compound, functional, remark, binding energy of the free neutral atom to the sheet (positive if bound) [eV]
O_i (intralayer) in free-standing monolayer 2H-MoTe2, rev-vdW-DF2, not checked against measurements, 3.93
Se adatom on free-standing monolayer 2H-WSe2, r²SCAN+rVV10, not checked against measurements, 1.26
substrate-free 1L black phosphorus (phosphorene) with one adsorbed Pt atom, r²SCAN+rVV10, not checked against measurements, 5.12
an adatom of F on free-standing monolayer 2H-MoS2, r²SCAN+rVV10, not checked against measurements, 1.39